DFT results

Formula	Space group	Method	Calculated band gap [eV]
hexagonal Ta₂Nb₂MoP₅	P6̄m2, no. 187	hybrid DFT (HSE06)	0.00